First-principles data

h-BN, N–O complex (NB–ON), lattice parameters fixed at measured values, defect charge 0, total spin 1/2, approximate point group Cs by DD-PBE0 on HSE06 geometries -> N↑ − N↓ summed over all B atoms 0.14 electrons, N↑ − N↓ summed over all N atoms 0.83 electrons, N↑ − N↓ summed over all O atoms 0.02 electrons
α-cristobalite SiO2(101) with 4.9 single silanols per nm², band of the C-H stretch of CH3 bonded to Mo (one mode per cell) at the reacting site after the step O-MoCl4* + AlMe3 → O-MoMeCl3* + AlMe2Cl (earlier: MoCl5 binds at O-H and loses Cl as HCl), 1.6 nm² cell by r2SCAN+rVV10 (remark: not checked against measurements; the product may have lower forms) -> integrated IR absorption intensity per cell, polarised along the surface normal 0.4 km/mol
interstitially incorporated W in amorphous Ru$_{50}$Ti$_{50}$, inserted into the largest voids, then relaxed, average over sites by r²SCAN (remark: a learned potential made the glass) -> Bader charge of W at the saddle point of the lowest-barrier hop -0.16 e, atoms-in-molecules (AIM) volume of W at the saddle of the easiest diffusion jump 18.3 Å^3, W magnetic moment at the saddle point of the easiest hop 0 μ_B, shortest interatomic distance to W at the saddle point of the minimum-barrier jump 2.44 Å
aqueous-phase reaction of F⁻ with SiH(SiH$_{3}$)$_{2}$-SiH$_{3}$ (Si cluster model) that breaks the Si-Si bond, +1 explicit H2O, [etchant] = 1 M, associative route by ωB97M-V/C-PCM//B3LYP-D4 (remark: this method missed its lab check; with so few waters the separated reactants lie too high, so the etchant seems too reactive) -> G(reactant complex) − G(separated reactants) at 25 °C 18.5 kJ/mol, ΔG of the first intermediate (adduct) vs. separated reactants at 25 °C 11.7 kJ/mol, ΔG(separated reactants → TS2) for Si–Si bond cleavage at 25 °C 70.1 kJ/mol, G$_{rel}$ of intermediate 2 after bond scission and attachment of a new group to the center (25 °C, reference: separated reactants) 60.2 kJ/mol, Gibbs free energy of TS3 (Si–O bond formation with H transfer) relative to the separated reactants at 25 °C 63.1 kJ/mol, Gibbs free energy of the product complex relative to the separated reactants at 25 °C -48.9 kJ/mol
β-Ga$_{2}$O$_{3}$, Sb dopant on a Ga site (SbGa), 6-fold O-coordinated Ga site, mean distance 2.00 Å, total magnetic moment 0 μB for q = +2 and 1 μB for q = +1 by r²SCAN (remark: one charge is never the lowest (negative U)) -> offset ΔQ of the potential energy curve minima for charge states +2 and +1 1.71 amu^½ Å, peak atomic displacement for the +2/+1 charge-state pair 0.13 Å
bare Ti(0001), ordered monolayer of the amine C18H39N (R-NH2 → RNH2*, R = octadecyl), 4.49 molecules per nm², 1 per cell by rev-vdW-DF2 (remark: this kind of calculation missed its lab check; r2SCAN+rVV10's magnetism here may be an artefact; without spin, though the layer may be magnetic) -> film thickness from the topmost atom of the uncoated substrate to the topmost atom of the monolayer, ignoring hydrogen 20.3 Å
gaseous GaCl2(Me-amd), name: dichloro(N,N'-dimethylacetamidinato)gallium by binary-encounter-Bethe (BEB) theory on G0W0 levels//ωB97X-D3(BJ) (remark: not checked against measurements) -> electron energy E$_{max}$ at peak ionization cross section 75 eV
amorphous Si$_{2}$N$_{2}$O with 1.7 × 10¹⁴ NH$_{2}$/cm², 3.4 × 10¹⁴ OH/cm² and 3.4 × 10¹⁴ NH/cm², etch step (*N)(*O)2Si(NH2) + HF(g) + HF(g) → (*O)2SiF(NH2) + *NH + HF(g) (HF breaking the Si-N back bond, with a second HF as the proton's relay), attack on the 1.72 Å bond of the Si with pre-reaction bonds to O (1.63, 1.64 Å) and N (1.71, 1.72 Å), in a cell of 1.18 nm² by r2SCAN+rVV10 (remark: not checked against measurements; its edge-sharing tetrahedra may be unusually reactive; one patch of a glass that a learned potential made; one site of one small amorphous model; the surface is metastable, as it has a lower form) -> reaction energy from separated reactants to separated products -0.56 eV, energy of the adsorbed products relative to the separated reactants -1.14 eV, E$_{des}$ of the gaseous product 0.59 eV
MgO, Pt dopant on a Mg site (PtMg), charge -1, spin 1/2, about D4h symmetry, nucleus: O with 5 Mg at 1.89 to 2.08 Å, 2.45 Å from the atom with the most spin, mean of 2 alike by PBEsol on HSE06 geometries -> isotropic ¹⁷O HFCC 13.7 MHz, anisotropic ¹⁷O hyperfine coupling constant b (A∥ = a + 2b) 0.88 MHz, C$_{Q}$(¹⁷O) 0.82 MHz, Voronoi spin population of the atom -0.012 electrons
hydroxyl-terminated α-Al$_{2}$O$_{3}$(0001) (15.3 μ-OH/nm²), band of the rock of CH3 bonded to N (mixed with the bend of OH bonded to two Al; the 2nd highest in wavenumber of 3 such; 2 modes per cell) at the reacting site before the step O-H* + O-SiMe2(NMe2)* → (O)2SiMe2* + HNMe2 (earlier: SiMe2(NMe2)2 binds at O-H and loses NMe2 as HNMe2), 1.4 nm² supercell by r2SCAN+rVV10 -> proportion of the band due to the named motion 55 %
the reaction HCOOH* → CHOH* + O* on Ir(111) precovered with 2.5 Me-amd per nm², 1.61 nm² cell, Me-amd: N,N'-dimethylacetamidinate by optB88-vdW//rev-vdW-DF2 (remark: not checked against measurements) -> ΔE of reaction with adsorbates at infinite separation 0.51 eV
surface reaction MoO$_{2}$Br$_{2}$* → MoO$_{2}$Br* + Br* over Si-terminated Mo$_{3}$Si(110) with a preadsorbed Br density of 7.4 per nm², 1.35 nm² surface supercell by rev-vdW-DF2 (remark: this method missed its lab check on clean surfaces' barriers; only an estimate, as no saddle converged) -> activation barrier relative to the adsorbed reactant 1.37 eV, transition-state energy relative to the gas-phase reactant 1.01 eV
short-circuited Rh(111)/wurtzite Ga$_{0.67}$Sc$_{0.33}$N(0001)/Rh(111) capacitor, 8 cation layers thick, ordered alloy with minority cations in zigzag chains, fcc Rh strained to match the film, abrupt interfaces, single domain by LDA on r2SCAN+rVV10 geometries (remark: the same calculation in HSE06 missed its lab check) -> Schottky barrier for electrons Φ$_{Bn}$ (P away from the contact) 1.65 eV, φ$_{Bn}$ at the interface where P points from the film into the electrode 1.93 eV, p-type SBH (polarization away from the interface) 1.45 eV, hole Schottky barrier height with polarization pointing toward the interface 1.18 eV
amorphous ternary oxide containing gallium and zinc in a mole ratio of 2 to 1, O atom (bonded to 2 Ga and 1 Zn; 3.70 Å from the defect) at an O vacancy (charge 0; the missing O was bonded to 3 Ga; nearest metals Ga at 1.4 Å, Ga at 2.2 Å, Ga at 2.8 Å, Zn at 3.3 Å and Ga at 3.3 Å) by r²SCAN (remark: not checked against measurements; a learned potential made the glass; with the core hole its sign may differ) -> initial-state oxygen 1s core-electron binding energy minus its mean value in the film without defects 0.36 eV, initial-state contribution to the O 1s binding energy shift, referenced to the same atom with no defect present 0.06 eV
bare Cu2O(111), etch step F2(g) → F (on 1 Cu) + F (on 3 Cu), with the surface's Cu-Cu and Cu-Cu formed, and Cu-Cu and Cu-Cu parted (F2 breaking its F-F bond), 1.24 nm² cell by HSE06-D3(BJ)//r2SCAN+rVV10 (remark: not checked against measurements; a state is metallic, and so sensitive to the k-mesh; its electronic state is in doubt; the surface is metastable, as it has a lower form) -> energy of reaction (infinitely separated reactants to product) -4.82 eV
wurtzite AlN (space group P63mc), Zn on Al's site next to a vacancy of Al, in its lowest form at each charge by HSE06 (remark: the spin is unsure; the pair may not be bound; its two charges lie on unlike sites or axes; not checked against measurements) -> charge-state transition level (-1/-2) referenced to the VBM 2.29 eV, pressure coefficient of the (-1/-2) charge transition level with respect to the valence band edge 5 meV/GPa, pressure coefficient of E$_{C}$ − ε(-1/-2) 39 meV/GPa
amorphous HfO$_{2}$ on an amorphous InGaZnO$_{4}$ substrate, Hf atom (bonded to 6 O at 1.96 to 2.41 Å; 2.8 Å from the defect's centre; 4.6 Å into the amorphous HfO2 from the interface) at interstitial H (charge +1; 3.3 Å into the amorphous HfO2 from the interface) in a stack by r2SCAN ΔSCF on HSE06 geometries (remark: atoms' shifts narrowly missed their lab check; one small model of the interface; the frozen core made Hf's shifts 21% too large in test molecules) -> ΔBE(Hf 4f) vs. the interior mean of defect-free amorphous HfO$_{2}$ 0.27 eV
SnO$_{2}$ glass, reaction Sn-O + HBr → Sn-Br + H-O of one molecule with one Sn-O bond, single 1.93 Å bond picked for low TS energy, attacked Sn 5-fold coordinated by O, leaving O 2-fold coordinated by Sn, bond angle at that O 128° by PBE0-D3(BJ) on r2SCAN+rVV10 geometries (remark: a learned potential made the glass; the molecule falls apart with no barrier; the attacked bond doesn't fully break) -> theoretical band gap E$_{g}$ of the simulation cell (Γ point, product) 2.50 eV
initially bare Ru(10-10), after adsorbing 1.1 F per nm², reaction F(g) → F(surface), 0.92 nm² cell by rev-vdW-DF2//r2SCAN+rVV10 (remark: r2SCAN+rVV10 missed its lab check; r2SCAN+rVV10's magnetism here may be an artefact) -> ΔE$_{r}$ averaged over coverage from 0 to this value -4.54 eV
cubic Y$_{2}$O$_{3}$, N–Si complex (NO–SiY), charge -1, spin 1/2, on the Y site with 6 O at a mean 2.28 Å, about C1 symmetry, nucleus: N with 1 Si at 1.74 Å and 3 Y at 2.41 to 2.47 Å, part of the defect, 4.38 Å from the atom with the most spin by HSE06 (remark: this charge is never the stable one) -> ¹⁴N A-tensor eigenvalue of smallest magnitude 0.87 MHz, ¹⁴N A-tensor eigenvalue of intermediate magnitude 0.90 MHz, largest-magnitude principal value of the ¹⁴N hyperfine tensor 1.15 MHz, core-polarization correction to the ¹⁴N Fermi-contact hyperfine coupling -0.02 MHz
zinc blende GaN with Sr on 4.17% of the cation sites and Ti on 4.17% of the cation sites, stress-free, one quasi-random Ga44Sr2Ti2N48 cell by HSE06 on r2SCAN+rVV10 geometries (remark: not checked against measurements) -> energy relative to the wurtzite-type (B4) structure 39.8 meV per formula unit
the gas-phase dissociative ionization e⁻ + Cr(CO)5(PH3) → Cr(CO)4(PH3)⁺ + CO + 2 e⁻ by B2GP-PLYP-D3(BJ)//ωB97X-D3(BJ) (remark: not checked against measurements; the double hybrid and the other functionals disagree; a ground state's spin is unsure; spin-contaminated) -> thermochemical threshold at 0 K 10.69 eV
amorphous 1:4:1 indium-gallium-zinc oxide, Ga atom (with a share of the trapped electrons; neighbours O at 1.88, 1.92 and 1.94 Å; nearest metal Ga at 2.56 Å; 1.84 Å from the defect) at an O vacancy holding one H (charge -1; as H on metal; the missing O was bonded to 3 Ga and 1 Zn; nearest metals Ga at 1.5 Å, Ga at 1.8 Å, Zn at 2.2 Å, Ga at 2.4 Å and Zn at 3.4 Å) by r2SCAN ΔSCF (remark: not checked against measurements; a learned potential made the glass; it may ionize in a larger cell; metals trap two of the electrons, and in HSE06 such forms are almost never as stable as charge +1; without the cell's charged background, about 0.2 eV higher per unit of positive charge) -> Ga 2p XPS binding energy shift vs. the mean over Ga atoms in the defect-free film -0.88 eV
interstitial H near the interface of Si2N2O on Si(001), 2.7 Å into the Si from interface 1, bonded to 1 N at charge +1, bonded to 1 Si at charge -1 by TASK (remark: one site in one model; a metastable level in HSE06; the same calculation in HSE06 missed its lab check) -> energy of the 0/-1 charge transition level above the valence-band maximum of silicon 0.44 eV
clean GaAs(110) slab, Xe atom (no bond to the surface) of reacted XeF2 (split into Xe (with no bond to the surface), F (on Ga) and F (on As)), coverage = 0.74/nm2 by HSE06 ΔSCF on r2SCAN+rVV10 geometries (remark: not checked against measurements; other products may be lower) -> Xe 3d5/2 BE shift from Xe with 2 bonded F neighbors in XeF$_{2}$ vapor -4.69 eV
rock salt ZnS with Mg on 33.3% of the cation sites, stress-free, one quasi-random Zn32Mg16S48 cell by GGA-PBEsol (remark: the same calculation in r2SCAN+rVV10 missed its lab check) -> energy relative to the wurtzite-type (B4) structure 310.9 meV per formula unit
gaseous InH(OEt), name: ethoxohydridoindium by binary-encounter-Bethe (BEB) theory on G0W0 levels//ωB97X-D3(BJ) (remark: not checked against measurements) -> total electron impact ionisation cross-section at 50 eV 12.0 Å², total electron impact ionisation cross-section at 70 eV 12.8 Å², total electron impact ionisation cross-section at 100 eV 12.6 Å², total electron impact ionisation cross-section at 200 eV 10.3 Å², total electron impact ionisation cross-section at 500 eV 6.27 Å², total electron impact ionisation cross-section at 1000 eV 3.87 Å²
amorphous 2:3:1 indium-gallium-zinc oxide, Ga atom (bonded to 4 O; 3.41 Å from the defect) at an O vacancy holding one H (charge +1; as H on metal; the missing O was bonded to 1 In and 2 Ga; nearest metals Ga at 1.8 Å, In at 1.9 Å, Ga at 2.8 Å, Ga at 3.3 Å and Ga at 3.4 Å) by LAK on r2SCAN geometries (remark: such values missed their lab check; a learned potential made the glass) -> C_Q (e²qQ/h) of ⁷¹Ga 21.9 MHz
ZrHfO$_{4}$ (space group Pc), Sr–W complex (SrHf–WHf), polar orthorhombic phase, Hf and Zr in alternate (001) planes, charge +1, spin 1/2, about C1 symmetry, nucleus: Zr with 7 O at 2.02 to 2.33 Å, 2.1 Å from the atom with the most spin by PBEsol on HSE06 geometries (remark: this charge is never the stable one; the isotropic part is numerically unsure by about 3 MHz; the isotropic part lacks core polarization) -> ⁹¹Zr isotropic hyperfine coupling constant 11.0 MHz
HfN (space group Fm-3m), C trapped at a vacancy of Hf, C next to 1 N, host N displaced off the lattice sites, including the vacancy's formation, C taken from diamond, removed Hf referred to the pure element by r2SCAN+rVV10 on rescaled r2SCAN geometries (remark: not checked against measurements) -> energy of solution ΔE$_{sol}$ (ZPE not included) 4.89 eV
transition state of the gas-phase reaction MoCp2 + Si(OH)(OSiH3)3 → MoH(OSi(OSiH3)3)Cp2, singlet path; second reactant: a molecular model of a lone silanol; surface modeled: silica by ωB97X-D3(BJ) -> modulus of the imaginary frequency ω‡ 1255 cm^-1, q$_{Hirshfeld}$ (first reactant fragment) 0.18 e
wurtzite ZnO (space group P63mc), Pd migration by the interstitial mechanism, path: the lowest for long-range travel within one plane, charge +1 by GGA-PBEsol (remark: a rival form or path lies close; the supercell may bias an open shell's anisotropy; not checked against measurements) -> strain derivative of the migration barrier for biaxial strain in the (001) plane (tensile positive) -29 meV/%, lower limit over orientations of the slope of hopping barrier versus tensile strain, uniaxial loading along [100] -31 meV/%, max. dE_m/dε over orientations (uniaxial stress ∥ [100], tensile ε > 0) 40 meV/%